{"compound": "(21-31) twin interface in hcp Zr", "method": "r2SCAN", "remark": "this method missed its lab check; may depend on the cell's size", "E_GB [J m-2]": 0.616, "interfacial excess volume per unit area [angstrom]": 0.04}
{"compound": "the Σ83 (735)[11-2] symmetric tilt grain boundary in rock-salt ZrN", "method": "RPBE", "remark": "not checked against measurements", "E_GB [J m-2]": 2.089}